Calculated properties

| Compound | Space group | System | Theory | Remark | Result |
|---|---|---|---|---|---|
| MgZn2Te3 | #156 | +1.6% biaxial strain in the (11-20) plane, other dimensions held | r2SCAN | - | strain energy per atom 4.803 meV per atom; mean in-plane stress σ_∥ (positive = tensile) 1.598 GPa |
| ordered Mg0.5Zn0.5O | #160 | +0.8% biaxial strain in the (0001) plane | PET-MAD-S 1.6 (machine-learned potential) | - | strain energy per atom 1.360 meV per atom; mean in-plane stress σ_∥ (positive = tensile) 2.187 GPa |
| ordered W0.875Mo0.125 | #12 | +2.4% biaxial strain in the (001) plane, other dimensions held | EAM (force field) | - | strain energy per atom 37.49 meV per atom; mean in-plane stress σ_∥ (positive = tensile) 14.87 GPa |
| AuIn4 | #68 | -2% biaxial strain in the (010) plane | PBEsol | doubtful | strain energy per atom 4.342 meV per atom |
| GeSi3O8 | Cmmm | +3% biaxial strain in the (001) plane, other dimensions held | PET-MAD-S 1.6 (machine-learned potential) | - | strain energy per atom 23.14 meV per atom; mean in-plane stress σ_∥ (positive = tensile) 13.73 GPa |
| Cd2SeSO8 | #38 | +1.6% biaxial strain in the (001) plane, other dimensions held | CHGNet 0.3.0+D3(BJ) (machine-learned potential) | - | strain energy per atom 3.113 meV per atom; mean in-plane stress σ_∥ (positive = tensile) 2.161 GPa |
| Al3V3N8 | #6 | +1% biaxial strain in the (100) plane | SevenNet-l3i5 (machine-learned potential) | - | strain energy per atom 1.517 meV per atom; mean in-plane stress σ_∥ (positive = tensile) 1.992 GPa |
| 4H-ZnS | P63mc | +4.5% shear strain between [11-20] and [1-100] | MACE-MPA-0 (machine-learned potential) | - | strain energy per atom 3.780 meV per atom; shear stress 1.338 GPa |
| cassiterite (tin(IV) oxide) | - | -2.4% biaxial strain in the (110) plane | PBEsol | - | strain energy per atom 24.68 meV per atom; mean in-plane stress σ_∥ (positive = tensile) -14.08 GPa |
| TiV4Mo | #216 | +1.6% uniaxial strain along [001], other dimensions held | CHGNet 0.3.0 (machine-learned potential) | - | strain energy per atom 3.235 meV per atom; uniaxial stress (tension positive) 3.955 GPa |
| stannous telluride | - | atomically thin sheet, -1.5% uniaxial strain in its plane, at right angles to a shortest lattice vector | PBEsol | - | strain energy per atom 1.214 meV per atom; uniaxial stress (tension positive) -0.518 N/m |
| SnMoS4 | - | sheet, +1% biaxial strain in its plane | CHGNet 0.3.0 (machine-learned potential) | - | strain energy per atom 1.320 meV per atom; avg. in-plane σ_2D (tension > 0) 0.697 N/m |
| alpha-quartz GeO2 | P3221 | +1% biaxial strain in the (0001) plane | SevenNet-0 (machine-learned potential) | - | strain energy per atom 0.534 meV per atom; mean in-plane stress σ_∥ (positive = tensile) 0.583 GPa |
| ordered W0.25Mo0.75S1.75Te0.25 | #156 | +1% biaxial strain in the (0001) plane | PBE+D3(BJ) | - | strain energy per atom 2.701 meV per atom; mean in-plane stress σ_∥ (positive = tensile) 2.576 GPa |
| In3Cu5O4 | #8 | -3% biaxial strain in the (010) plane, other dimensions held | SevenNet-0 (machine-learned potential) | - | strain energy per atom 15.39 meV per atom; mean in-plane stress σ_∥ (positive = tensile) -5.429 GPa |
| ordered Ga1.5Al0.5O3 | #8 | +1% uniaxial strain along [010] | PBEsol | - | strain energy per atom 0.820 meV per atom; uniaxial stress (tension positive) 2.779 GPa |
| Cd3In2SnO8 | #8 | +1.6% biaxial strain in the (010) plane, other dimensions held | PBEsol | - | strain energy per atom 5.091 meV per atom; mean in-plane stress σ_∥ (positive = tensile) 3.655 GPa |
| VW3 | #65 | +0.8% biaxial strain in the (010) plane | PET-OMAD-S (machine-learned potential) | - | strain energy per atom 2.375 meV per atom; mean in-plane stress σ_∥ (positive = tensile) 3.122 GPa |
| Ca4ZnO5 | #139 | -3% uniaxial strain along [001] | PET-MAD-S 1.6+D3(BJ) (machine-learned potential) | - | strain energy per atom 8.695 meV per atom; uniaxial stress (tension positive) -7.598 GPa |
| ordered Cd0.125Zn0.875S | #156 | +1.8% shear strain between [0001] and [1-100] | r2SCAN | - | strain energy per atom 0.543 meV per atom; shear stress 0.478 GPa |
| Fe6CoNi5 | #123 | +3% biaxial strain in the (001) plane, other dimensions held | PBEsol | doubtful | strain energy per atom 24.30 meV per atom |
| Y2Ru3Ni | R-3m | +1% biaxial strain in the (11-20) plane | PET-OMAD-S (machine-learned potential) | - | strain energy per atom 1.295 meV per atom; mean in-plane stress σ_∥ (positive = tensile) 1.270 GPa |
| Sr2BiAsO6 | I4/m | -3% biaxial strain in the (001) plane | PBE | - | strain energy per atom 19.24 meV per atom; mean in-plane stress σ_∥ (positive = tensile) -7.332 GPa |
| ordered Ba0.5Sr0.5Hf0.5Ti0.5O3 | #47 | -3% uniaxial strain along [001], other dimensions held | PBEsol | - | strain energy per atom 12.63 meV per atom; uniaxial stress (tension positive) -10.59 GPa |